DFT (r2SCAN) run on La2Ir3AgGa4 in P-4m2, neutral Ga vacancy (site 3 of 3), 30-atom cell finished: density of states within about 0.4 eV of the Fermi level = 0.603 states/eV per atom
hybrid DFT (HSE06) run on Y2Pd6B in Fm-3m, no. 225 finished: density of states within about 0.4 eV of the Fermi level = 0.382 states/eV per atom
DFT (PBEsol) run on BeZn3S4 in P-43m, no. 215, Ga dopant on a Zn site (Ga_Zn), sublattice concentration 1/12 finished: substitution energy = 1.80 eV
mBEEF run on MgNiSi3 in C2/m, no. 12 finished: density of states within about 0.4 eV of the Fermi level = 0.232 states/eV per atom